Computed values

We ran HSE06 on r²SCAN geometries on an O atom (bonded to 2 Ga and 1 Zn; 2.40 Å from the defect) at an O vacancy with one H 2.7 Å away (charge -1; as H on metal; the missing O was bonded to 1 Ga and 2 Zn; the metals nearest to the vacant site are Ga at 1.4 Å, Zn at 1.8 Å, Ga at 2.9 Å, Zn at 3.4 Å and Ga at 3.7 Å) in a-InGaZnO4 (low density, 5.53 g/cc) (remark: such values missed their lab check; a learned potential made the glass; metals trap two of the electrons, and in HSE06 such forms are almost never as stable as charge +1) and found that its ¹⁷O quadrupole coupling C_Q (eQV_zz/h) is 4.40 MHz.
When an O atom (bonded to 3 In; 3.34 Å from the defect) at interstitial H (charge -1; as a hydroxyl; nearest metals In at 2.4 Å, In at 2.6 Å, In at 2.8 Å, In at 2.8 Å and In at 3.5 Å) in amorphous In-Ga-O with In:Ga = 3:1 is calculated with LAK on r²SCAN geometries (remark: such values missed their lab check; a learned potential made the glass; it may ionize in a larger cell; metals trap two of the electrons, and in HSE06 such forms are almost never as stable as charge +1; includes a lasting rearrangement of the glass), the ¹⁷O quadrupole coupling C_Q (eQV_zz/h) is 4.64 MHz.
When an O atom (bonded to 1 In and 2 Ga at 1.81 to 2.12 Å) in amorphous In-Ga-O with In:Ga = 1:5 (pristine structure from quench run 4) is calculated with HSE06 on r²SCAN geometries (remark: such values missed their lab check; a learned potential made the glass), the ¹⁷O quadrupole coupling C_Q (eQV_zz/h) is 6.01 MHz.
When an O atom (bonded to 4 In; 2.80 Å from the defect) at an O vacancy (charge 0; the missing O was bonded to 4 In; nearest metals In at 1.8 Å, In at 2.0 Å, In at 2.4 Å, In at 2.7 Å and In at 3.6 Å) in amorphous In-Ga-Zn-O (In:Ga:Zn = 4:1:1) is calculated with r²SCAN (remark: such values missed their lab check; a learned potential made the glass; it may ionize in a larger cell), the ¹⁷O quadrupole coupling C_Q (eQV_zz/h) is -3.86 MHz and the quadrupolar asymmetry is 0.80.
When an O atom (bonded to 4 Ga at 1.87 to 2.22 Å) in amorphous Ga2O3 (a-Ga2O3) (pristine structure from quench run 8) is calculated with HSE06 on r²SCAN geometries (remark: such values missed their lab check; a learned potential made the glass), the ¹⁷O quadrupole coupling C_Q (eQV_zz/h) is 4.25 MHz.
When an O atom (bonded to 3 In; 3.34 Å from the defect) at interstitial H (charge +1; as a hydroxyl; nearest metals In at 2.6 Å, In at 2.7 Å, In at 2.8 Å, In at 2.9 Å and In at 3.0 Å) in amorphous In-Zn-O with In:Zn = 5:1 is calculated with r²SCAN (remark: such values missed their lab check; a learned potential made the glass), the ¹⁷O quadrupole coupling C_Q (eQV_zz/h) is 5.63 MHz and the quadrupolar asymmetry is 0.54.
When an O atom (bonded to 2 Ga and 1 Zn; 2.78 Å from the defect) at interstitial H (charge -1; as a hydroxyl; nearest metals Zn at 2.3 Å, Zn at 2.5 Å, Zn at 2.5 Å, Zn at 2.6 Å and Ga at 2.9 Å) in amorphous In-Ga-Zn-O (In:Ga:Zn = 1:1:4) is calculated with HSE06 on r²SCAN geometries (remark: such values missed their lab check; a learned potential made the glass; it may ionize in a larger cell; metals trap two of the electrons, and in HSE06 such forms are almost never as stable as charge +1; includes a lasting rearrangement of the glass), the ¹⁷O quadrupole coupling C_Q (eQV_zz/h) is 5.49 MHz.
When an O atom (bonded to 2 In and 1 Ga; 3.18 Å from the defect) at an O vacancy holding one H (charge +1; as H on metal; the missing O was bonded to 1 In and 2 Ga; nearest metals Ga at 1.7 Å, In at 2.2 Å, Ga at 2.4 Å, In at 3.2 Å and Ga at 3.6 Å) in amorphous In-Ga oxide (In:Ga = 1:2) is calculated with r²SCAN (remark: such values missed their lab check; a learned potential made the glass), the ¹⁷O quadrupole coupling C_Q (eQV_zz/h) is 5.27 MHz and the quadrupolar asymmetry is 0.28.
When an O atom (bonded to 2 Ga and 1 Zn; 3.59 Å from the defect) at interstitial H (charge -1; as a hydroxyl; nearest metals In at 2.3 Å, Ga at 2.5 Å, Ga at 2.6 Å, Ga at 2.7 Å and Zn at 3.0 Å) in amorphous In-Ga-Zn-O (In:Ga:Zn = 2:3:1) is calculated with LAK on r²SCAN geometries (remark: such values missed their lab check; a learned potential made the glass; metals trap two of the electrons, and in HSE06 such forms are almost never as stable as charge +1; includes a lasting rearrangement of the glass), the ¹⁷O quadrupole coupling C_Q (eQV_zz/h) is 6.47 MHz.
We ran LAK on r²SCAN geometries on an O atom (bonded to 3 In; 2.93 Å from the defect) at interstitial H (charge -1; as a hydroxyl; nearest metals In at 2.3 Å, Zn at 2.4 Å, In at 2.5 Å, In at 2.7 Å and In at 2.9 Å) in amorphous In-Ga-Zn oxide (In:Ga:Zn = 10:1:1) (remark: such values missed their lab check; a learned potential made the glass; it may ionize in a larger cell; metals trap two of the electrons, and in HSE06 such forms are almost never as stable as charge +1; includes a lasting rearrangement of the glass) and found that its ¹⁷O quadrupole coupling C_Q (eQV_zz/h) is 4.89 MHz.
When an O atom (bonded to 2 Ga and 1 Zn; 2.76 Å from the defect) (the lower in coupling of 2 such) at an O vacancy with one H 3.6 Å away (charge -1; as H on metal; the missing O was bonded to 2 Ga and 1 Zn; the metals nearest to the vacant site are Ga at 1.5 Å, Ga at 1.6 Å, Zn at 2.1 Å, Ga at 3.2 Å and Ga at 3.2 Å) in amorphous Ga-Zn-O with Ga:Zn = 2:1 is calculated with r²SCAN (remark: such values missed their lab check; a learned potential made the glass; metals trap two of the electrons; includes a lasting rearrangement of the glass), the ¹⁷O quadrupole coupling C_Q (eQV_zz/h) is 5.19 MHz and the quadrupolar asymmetry is 0.73.
When an O atom (bonded to 1 In and 3 Zn; 2.63 Å from the defect) at interstitial H (charge -1; as H on metal; nearest metals In at 1.8 Å, In at 2.0 Å, Zn at 2.5 Å, Zn at 2.7 Å and In at 2.9 Å) in amorphous In-Ga-Zn-O (In:Ga:Zn = 5:1:3) is calculated with LAK on r²SCAN geometries (remark: such values missed their lab check; a learned potential made the glass; usually not the lowest form at this charge), the ¹⁷O quadrupole coupling C_Q (eQV_zz/h) is 2.58 MHz.
When an O atom (bonded to 2 In and 1 Zn; 1.84 Å from the defect) at interstitial H (charge +1; as a hydroxyl; nearest metals Zn at 2.3 Å, Ga at 2.5 Å, Ga at 2.6 Å, In at 2.6 Å and In at 2.9 Å) in amorphous In-Ga-Zn oxide (In:Ga:Zn = 2:1:3) is calculated with LAK on r²SCAN geometries (remark: such values missed their lab check; a learned potential made the glass; the sign means little, as η is near 1), the ¹⁷O quadrupole coupling C_Q (eQV_zz/h) is -3.75 MHz.
We ran HSE06 on r²SCAN geometries on an O atom (bonded to 2 Ga and 1 Zn; 2.81 Å from the defect) at interstitial H (charge +1; as a hydroxyl; nearest metals Ga at 2.3 Å, In at 2.6 Å, Ga at 2.8 Å, Ga at 2.8 Å and Ga at 2.9 Å) in amorphous In-Ga-Zn-O (In:Ga:Zn = 1:2:1) (remark: such values missed their lab check; a learned potential made the glass) and found that its ¹⁷O quadrupole coupling C_Q (eQV_zz/h) is 5.06 MHz.
We ran HSE06 on r²SCAN geometries on an O atom (neighbours Ga at 1.88 Å (which has 4 O), Ga at 1.88 Å (4 O), Zn at 2.04 Å (3 O); 3.13 Å from the defect) at an O vacancy with one H 2.4 Å away (charge -1; as H on metal; the missing O was bonded to 1 Ga and 3 Zn; the metals nearest to the vacant site are Zn at 1.6 Å, Ga at 1.8 Å, Zn at 2.0 Å, Zn at 2.5 Å and Zn at 3.5 Å) in amorphous Ga-Zn-O with Ga:Zn = 1:2 (remark: such values missed their lab check; a learned potential made the glass; metals trap two of the electrons, and in HSE06 such forms are almost never as stable as charge +1) and found that its ¹⁷O quadrupole coupling C_Q (eQV_zz/h) is 4.81 MHz and its quadrupolar asymmetry is 0.61.
We ran LAK on r²SCAN geometries on an O atom (bonded to 2 In and 1 Ga; 2.87 Å from the defect) (the lower in coupling of 2 such) at interstitial H (charge -1; as H on metal; nearest metals Ga at 1.6 Å, In at 2.1 Å, In at 2.6 Å, In at 3.2 Å and In at 3.5 Å) in amorphous In-Ga-O with In:Ga = 2:1 (remark: such values missed their lab check; a learned potential made the glass; usually not the lowest form at this charge) and found that its ¹⁷O quadrupole coupling C_Q (eQV_zz/h) is 4.15 MHz.
We ran r²SCAN on an O atom (bonded to 1 In and 3 Zn; 3.52 Å from the defect) at interstitial H (charge +1; as a hydroxyl; nearest metals Zn at 2.4 Å, Zn at 2.4 Å, Zn at 2.5 Å, Zn at 2.6 Å and In at 2.6 Å) in amorphous In-Zn oxide (In:Zn = 1:2) (remark: such values missed their lab check; a learned potential made the glass; the sign means little, as η is near 1) and found that its ¹⁷O quadrupole coupling C_Q (eQV_zz/h) is -1.80 MHz and its quadrupolar asymmetry is 0.94.
When an O atom (bonded to 4 In; 3.95 Å from the defect) at interstitial H (charge -1; as a hydroxyl; nearest metals Ga at 2.5 Å, In at 2.6 Å, In at 2.6 Å, Ga at 2.6 Å and In at 3.1 Å) in amorphous In-Ga-Zn-O (In:Ga:Zn = 3:1:1) is calculated with HSE06 on r²SCAN geometries (remark: such values missed their lab check; a learned potential made the glass; metals trap two of the electrons, and in HSE06 such forms are almost never as stable as charge +1), the ¹⁷O quadrupole coupling C_Q (eQV_zz/h) is 2.90 MHz.
When an O atom (bonded to 4 Zn; 3.81 Å from the defect) at interstitial H (charge -1; as a hydroxyl; nearest metals Zn at 2.3 Å, Zn at 2.6 Å, In at 2.7 Å, In at 2.9 Å and In at 2.9 Å) in amorphous In-Ga-Zn-O (In:Ga:Zn = 5:1:6) is calculated with LAK on r²SCAN geometries (remark: such values missed their lab check; a learned potential made the glass; it may ionize in a larger cell; metals trap two of the electrons, and in HSE06 such forms are almost never as stable as charge +1; includes a lasting rearrangement of the glass), the ¹⁷O quadrupole coupling C_Q (eQV_zz/h) is -1.91 MHz.
When an O atom (bonded to 1 In, 1 Ga and 1 Zn; 2.98 Å from the defect) at interstitial H (charge -1; as H on metal; nearest metals Zn at 1.7 Å, In at 2.0 Å, In at 2.8 Å, Zn at 3.1 Å and Ga at 3.4 Å) in amorphous In-Ga-Zn-O (In:Ga:Zn = 1:1:2) is calculated with r²SCAN (remark: such values missed their lab check; a learned potential made the glass; usually not the lowest form at this charge), the ¹⁷O quadrupole coupling C_Q (eQV_zz/h) is 5.44 MHz and the quadrupolar asymmetry is 0.72.
We ran HSE06 on r²SCAN geometries on an O atom (bonded to 2 In and 2 Zn; 3.96 Å from the defect) at an O vacancy (charge +2; the missing O was bonded to 3 In and 1 Zn; nearest metals In at 2.3 Å, Zn at 2.4 Å, In at 2.7 Å, In at 2.8 Å and In at 3.0 Å) in amorphous In-Zn-O with In:Zn = 2:1 (remark: such values missed their lab check; a learned potential made the glass; includes a lasting rearrangement of the glass) and found that its ¹⁷O quadrupole coupling C_Q (eQV_zz/h) is -4.21 MHz.
We ran HSE06 on r²SCAN geometries on an O atom (bonded to 3 Ga; 3.01 Å from the defect) at an O vacancy holding two H (charge +2; as one H on metal and a hydroxyl; the missing O was bonded to 2 Ga and 1 Zn; nearest metals Ga at 1.8 Å, Ga at 2.1 Å, Zn at 2.5 Å, Ga at 2.9 Å and Ga at 3.1 Å) in amorphous Ga-Zn-O with Ga:Zn = 5:1 (remark: such values missed their lab check; a learned potential made the glass) and found that its ¹⁷O quadrupole coupling C_Q (eQV_zz/h) is 6.22 MHz.
When an O atom (of a hydroxyl; neighbours In at 2.26 Å (which has 6 O), In at 2.28 Å (7 O), In at 2.39 Å (6 O), In at 2.54 Å (6 O); H at 0.981 Å; 0.98 Å from the defect) at interstitial H (charge +1; as a hydroxyl; nearest metals In at 2.6 Å, In at 2.7 Å, In at 2.7 Å, Ga at 2.8 Å and In at 3.0 Å) in amorphous In-Ga-Zn-O (In:Ga:Zn = 3:2:1) is calculated with HSE06 on r²SCAN geometries (remark: such values missed their lab check; a learned potential made the glass), the ¹⁷O quadrupole coupling C_Q (eQV_zz/h) is -5.75 MHz and the quadrupolar asymmetry is 0.39.
When an O atom (bonded to 2 In and 2 Zn; 3.33 Å from the defect) at interstitial H (charge +1; as a hydroxyl; nearest metals Zn at 2.4 Å, Zn at 2.6 Å, Zn at 2.6 Å, Zn at 2.8 Å and Zn at 2.9 Å) in amorphous In-Zn-O with In:Zn = 1:5 is calculated with LAK on r²SCAN geometries (remark: such values missed their lab check; a learned potential made the glass; includes a lasting rearrangement of the glass), the ¹⁷O quadrupole coupling C_Q (eQV_zz/h) is -1.88 MHz.
When an O atom (neighbours In at 2.09 Å (which has 4 O), In at 2.12 Å (5 O), Zn at 2.17 Å (4 O), In at 2.18 Å (5 O); 2.32 Å from the defect) at an O vacancy (charge +2; the missing O was bonded to 2 In, 1 Ga and 1 Zn; nearest metals Ga at 2.1 Å, Zn at 2.4 Å, In at 2.4 Å, In at 2.7 Å and Ga at 3.0 Å) in amorphous In-Ga-Zn-O (In:Ga:Zn = 2:1:2) is calculated with HSE06 on r²SCAN geometries (remark: such values missed their lab check; a learned potential made the glass; includes a lasting rearrangement of the glass), the ¹⁷O quadrupole coupling C_Q (eQV_zz/h) is 1.75 MHz and the quadrupolar asymmetry is 0.48.
We ran HSE06 on r²SCAN geometries on an O atom (bonded to 2 In and 1 Ga; 3.83 Å from the defect) at an O vacancy holding one H (charge +1; as H on metal; the missing O was bonded to 1 In and 2 Ga; nearest metals Ga at 1.9 Å, In at 2.3 Å, Ga at 2.8 Å, In at 3.5 Å and In at 3.6 Å) in amorphous In-Ga oxide (In:Ga = 1:1) (remark: such values missed their lab check; a learned potential made the glass) and found that its ¹⁷O quadrupole coupling C_Q (eQV_zz/h) is 5.20 MHz.
When an O atom (bonded to 1 Ga and 2 Zn; to 1 Ga and 3 Zn without the defect; 1.78 Å from the defect) at interstitial H (charge -1; as a hydroxyl; nearest metals Zn at 2.4 Å, Ga at 2.5 Å, Ga at 2.6 Å, Zn at 2.6 Å and Ga at 2.9 Å) in amorphous Ga-Zn-O with Ga:Zn = 1:1 is calculated with HSE06 on r²SCAN geometries (remark: such values missed their lab check; a learned potential made the glass; metals trap two of the electrons), the ¹⁷O quadrupole coupling C_Q (eQV_zz/h) is -2.86 MHz.
We ran HSE06 on r²SCAN geometries on an O atom (bonded to 3 In at 2.07 to 2.14 Å) in amorphous In-Zn oxide (In:Zn = 1:1) (defect-free, quenched sample 6) (remark: such values missed their lab check; a learned potential made the glass) and found that its ¹⁷O quadrupole coupling C_Q (eQV_zz/h) is 5.43 MHz.